According to LDA, WNb (100) (Cmmm, #65) (11.2 Å thick film) has a mean nearest-neighbour (NN) spacing of 2.685 Å, a distance between the top and bottom atomic planes of the slab of 9.512 Å and a shortest nearest-neighbor distance of 2.609 Å.

According to PBE+D3(BJ), a freestanding sheet of black As (N = 5 layers) has a mean nearest-neighbour (NN) spacing of 2.487 Å, a distance between the outermost atomic planes of 24.10 Å and an average layer-to-layer distance of 5.415 Å.

According to PBEsol, HfPtSi₂ (010) (Pmn2₁, #31) (11.4 Å thick film) has a mean nearest-neighbour (NN) spacing of 2.495 Å, a distance between the top and bottom atomic planes of the slab of 10.37 Å and a shortest nearest-neighbor distance of 2.355 Å.

At the PBE level, PdNiGe (100) (P4/nmm, #129) (3.6 Å thick film) shows a mean nearest-neighbour (NN) spacing of 2.446 Å, a distance between the top and bottom atomic planes of the slab of 2.029 Å and a shortest nearest-neighbor distance of 2.404 Å.

At the PBEsol level, the (100) surface of Ga3AsSb2 (I-4m2) (4.2 Å film) shows a mean nearest-neighbour (NN) spacing of 2.513 Å, a distance between the top and bottom atomic planes of the slab of 3.333 Å and a shortest nearest-neighbor distance of 2.393 Å.

At the PBE level, the (0001) surface of AuAg2 (P-3m1) (7.2 Å film) shows a mean nearest-neighbour (NN) spacing of 2.929 Å, a distance between the top and bottom atomic planes of the slab of 4.776 Å and a shortest nearest-neighbor distance of 2.929 Å.

At the PBE level, the (100) surface of Si2CN4 (Aea2) (5.5 Å film) shows a mean nearest-neighbour (NN) spacing of 1.468 Å, a distance between the top and bottom atomic planes of the slab of 4.211 Å and a shortest nearest-neighbor distance of 1.202 Å.

According to PBEsol, RePtS₂Te₂ (110) (Imm2, #44) (15.3 Å thick film) has a mean nearest-neighbour (NN) spacing of 2.430 Å, a distance between the top and bottom atomic planes of the slab of 12.66 Å and a shortest nearest-neighbor distance of 2.216 Å.

According to PBEsol, the (11-20) surface of CdMnSSe (R3m) (7.6 Å film) (remark: not the ground state) has a mean nearest-neighbour (NN) spacing of 2.469 Å, a distance between the top and bottom atomic planes of the slab of 6.103 Å and a shortest nearest-neighbor distance of 2.382 Å.

At the r2SCAN level, HfSnO₄ (010) (P2₁/c, #14) (7.2 Å thick film) shows a mean nearest-neighbour (NN) spacing of 1.998 Å, a distance between the top and bottom atomic planes of the slab of 6.794 Å and a shortest nearest-neighbor distance of 1.959 Å.

At the PBE level, MgCdSSe (112̄0) (P3m1, #156) (4.2 Å thick film) shows a mean nearest-neighbour (NN) spacing of 2.449 Å, a distance between the top and bottom atomic planes of the slab of 2.787 Å and a shortest nearest-neighbor distance of 2.381 Å.

According to PBEsol, Pb₄SnSe₅ (112̄0) (R3̄m, #166) (8.6 Å thick film) has a mean nearest-neighbour (NN) spacing of 2.826 Å, a distance between the top and bottom atomic planes of the slab of 6.343 Å and a shortest nearest-neighbor distance of 2.750 Å.

According to r2SCAN+D3(BJ), a sheet of GaS (P-6m2) (4 layers) has a mean nearest-neighbour (NN) spacing of 2.326 Å, a distance between the outermost atomic planes of 27.84 Å and an average layer-to-layer distance of 7.754 Å.

According to r2SCAN, ThCoSi₃ (100) (I4mm, #107) (6.2 Å thick film) has a mean nearest-neighbour (NN) spacing of 2.396 Å, a distance between the top and bottom atomic planes of the slab of 4.345 Å and a shortest nearest-neighbor distance of 2.151 Å.

At the PBEsol level, a (101̄0)-oriented slab of ZnSe (thickness ≈ 10 Å, Te substituted for the outermost Se) shows a mean nearest-neighbour (NN) spacing of 2.440 Å, a distance between the outermost atomic planes of 9.071 Å and a nearest-neighbour separation between a substitutional atom and the host film of 2.496 Å.

According to PBEsol, HfO₂ (001) (Pbca, #61) (10.1 Å thick film) has a mean nearest-neighbour (NN) spacing of 2.040 Å, a distance between the top and bottom atomic planes of the slab of 9.309 Å and a shortest nearest-neighbor distance of 1.953 Å.

At the LDA level, fcc In (311) (9.7 Å thick film) shows a mean nearest-neighbour (NN) spacing of 3.075 Å, a distance between the top and bottom atomic planes of the slab of 8.012 Å and a shortest nearest-neighbor distance of 3.069 Å.

At the PBEsol level, the (100) surface of ZrTiSi2 (P21/m) (10.3 Å film) shows a mean nearest-neighbour (NN) spacing of 2.547 Å, a distance between the top and bottom atomic planes of the slab of 8.757 Å and a shortest nearest-neighbor distance of 2.411 Å.

According to PBEsol, Ta₃Ge₄Si₂ (001) (C2, #5) (13.4 Å thick film) has a mean nearest-neighbour (NN) spacing of 2.594 Å, a distance between the top and bottom atomic planes of the slab of 11.71 Å and a shortest nearest-neighbor distance of 2.549 Å.

At the PBE+D3(BJ) level, a freestanding sheet of PtSSe (P3̄m1, #164) (1 monolayer) shows a mean nearest-neighbour (NN) spacing of 2.442 Å, a distance between the outermost atomic planes of 2.573 Å and a lattice parameter along the a axis of 3.619 Å.

At the PBEsol level, β-Y₂Si₂O₇ (110) (C2/m, #12) (16.1 Å thick film) shows a mean nearest-neighbour (NN) spacing of 1.740 Å, a distance between the top and bottom atomic planes of the slab of 15.02 Å and a shortest nearest-neighbor distance of 1.619 Å.

According to PBE, the (010) surface of TiSiO4 (Cmmm) (12.7 Å film) has a mean nearest-neighbour (NN) spacing of 1.819 Å, a distance between the top and bottom atomic planes of the slab of 12.09 Å and a shortest nearest-neighbor distance of 1.707 Å.

According to PBEsol, hcp Y (112̄0) (P6₃/mmc, #194) (9.0 Å thick film) has a mean nearest-neighbour (NN) spacing of 3.416 Å, a distance between the top and bottom atomic planes of the slab of 7.000 Å and a shortest nearest-neighbor distance of 3.411 Å.

At the PBE level, SrMg₂Bi₂ (112̄0) (P3̄m1, #164) (7.3 Å thick film) shows a mean nearest-neighbour (NN) spacing of 3.007 Å, a distance between the top and bottom atomic planes of the slab of 5.263 Å and a shortest nearest-neighbor distance of 2.894 Å.

According to r2SCAN, the (001) surface of C54 TiGe2 (Fddd) (13.1 Å film) has a mean nearest-neighbour (NN) spacing of 2.614 Å, a distance between the top and bottom atomic planes of the slab of 11.23 Å and a shortest nearest-neighbor distance of 2.563 Å.

According to PBEsol, antifluorite Mg₂Ge (111) (14.7 Å thick film) has a mean nearest-neighbour (NN) spacing of 2.729 Å, a distance between the top and bottom atomic planes of the slab of 12.52 Å and a shortest nearest-neighbor distance of 2.684 Å.

At the PBEsol level, In₃GaN₄ (010) (Cm, #8) (3.4 Å thick film) shows a mean nearest-neighbour (NN) spacing of 1.944 Å, a distance between the top and bottom atomic planes of the slab of 2.746 Å and a shortest nearest-neighbor distance of 1.832 Å.

At the PBE level, the (010) surface of VRuO4 (Cmmm) (6.7 Å film) shows a mean nearest-neighbour (NN) spacing of 1.845 Å, a distance between the top and bottom atomic planes of the slab of 6.524 Å and a shortest nearest-neighbor distance of 1.710 Å.

According to r2SCAN+D3(BJ), a freestanding sheet of SnGeSSe₃ (Pm, #6) (N = 2 layers) has a mean nearest-neighbour (NN) spacing of 2.541 Å, a distance between the outermost atomic planes of 9.233 Å and an average layer-to-layer distance of 6.099 Å.

According to PBE, the (11-20) surface of IrNi3 (R-3m) (5.2 Å film) has a mean nearest-neighbour (NN) spacing of 2.403 Å, a distance between the top and bottom atomic planes of the slab of 3.681 Å and a shortest nearest-neighbor distance of 2.377 Å.

At the r2SCAN level, MgHgSeTe (112̄0) (R3m, #160) (6.7 Å thick film) shows a mean nearest-neighbour (NN) spacing of 2.628 Å, a distance between the top and bottom atomic planes of the slab of 5.150 Å and a shortest nearest-neighbor distance of 2.520 Å.

According to LDA, a (100) film of TaW (about 11 Å thick, with Ti for the outermost Ta) has a mean nearest-neighbour (NN) spacing of 2.674 Å, a distance between the outermost atomic planes of 9.391 Å and a nearest-neighbour separation between a substitutional atom and the host film of 2.676 Å.